Simulation summary

thermal ALD of Mo on Mo(110) from MoI4, then (CH3)2NNH2, doses: 10 Pa for 2 s then 100 Pa for 10 s, with 5 s purges | a mean-field microkinetic model on optB88-vdW//rev-vdW-DF2 (worse than guessing on published processes) (remark: this model missed its lab check; saturation is unsure, as dense layers rebuild the surface; unlimited, CVD-like growth from an endless supply of gas, with solid C favoured; not yet steady) | net number of Mo atoms deposited per unit area per cycle at 400 °C 30 atoms/nm²